First-principles data

Formula & Symmetry & Functional & Hole effective mass (harmonic mean over directions) [mₑ] & Voigt–Reuss–Hill shear modulus [GPa] & Isotropic Young's modulus in the Voigt–Reuss–Hill (VRH) scheme [GPa] & Γ-point frequency of the computational cell's topmost phonon branch [cm⁻¹] & Mixing energy relative to LiAlO2 and LiGaO2 in the R-3m structure [meV atom⁻¹] \\
\hline
Li3Al2GaO6 & C2/m & PBE & 1.374 & 87.72 & 216.4 & 647.9 & 7.805 \\